At the PBEsol level, Li3LuSc2Te6 [#162] shows a formation energy of -1.2 eV atom⁻¹.
At the vdW-DF3-opt1 level, AuAlSe2 [#49] shows a formation energy of -0.5 eV atom⁻¹.
According to PBEsol, BaMgBiF [P4/nmm] has a formation energy of -1.9 eV atom⁻¹.
According to PBEsol, Ta2MnRu [#225] has a formation energy of -0.3 eV atom⁻¹.
At the PBEsol level, TaWMo2N4 [#38] shows a formation energy of -0.7 eV atom⁻¹.
According to r2SCAN, Sc2SiGe [Amm2] has a formation energy of -0.9 eV atom⁻¹.
At the HSE06 level, HfNbC2 [#160] shows a formation energy of -0.6 eV atom⁻¹.
According to r2SCAN, Mg4AuIn [#97] has a formation energy of -0.2 eV atom⁻¹.
According to MACE-MPA-0 (machine-learned potential), Sr2AgMg [#38] has a formation energy of -0.2 eV atom⁻¹.
At the PBEsol level, LuVS4 [#15] shows a formation energy of -1.2 eV atom⁻¹.
According to LDA, SnHfO3 [R3m] (remark: doubtful: it includes the strain energy of another functional's geometry) has a formation energy of -2.9 eV atom⁻¹.
At the r2SCAN level, Ti3Zn2CuGa6 [#12] shows a formation energy of -0.4 eV atom⁻¹.
According to r²SCAN+D3(BJ), Sr2AgAl [#38] has a formation energy of -0.2 eV atom⁻¹.
At the r2SCAN level, VNiSi [#12] shows a formation energy of -0.5 eV atom⁻¹.
At the vdW-DF-C09 level, MoW3Ir2Cu2 [#21] (remark: doubtful: it includes the strain energy of another functional's geometry) shows a formation energy of 0.1 eV atom⁻¹.
According to RPA@PBEsol, MgTaCo2 [#123] (remark: doubtful: it includes the strain energy of another functional's geometry) has a formation energy of -0.1 eV atom⁻¹.
At the PBEsol level, In2AlGa3As6 [P1] shows a formation energy of -0.3 eV atom⁻¹.
At the MS-PBEl level, Ru2NiAl3 [#123] shows a formation energy of -0.7 eV atom⁻¹.
At the PET-OMat-S+D3(BJ) (machine-learned potential) level, PtSe2I6 [#2] shows a formation energy of -0.3 eV atom⁻¹.
According to PBEsol, LiBeN [#194] has a formation energy of -0.9 eV atom⁻¹.
According to AM05, TaWTi2C4 [#156] (remark: doubtful: it includes the strain energy of another functional's geometry) has a formation energy of -0.2 eV atom⁻¹.
At the PBEsol level, BaLaAuS3 [#63] shows a formation energy of -1.7 eV atom⁻¹.
According to LDA, KSrCO3F [P-6m2] has a formation energy of -2.8 eV atom⁻¹.
According to r2SCAN, BaPtTeO6 [#149] has a formation energy of -1.6 eV atom⁻¹.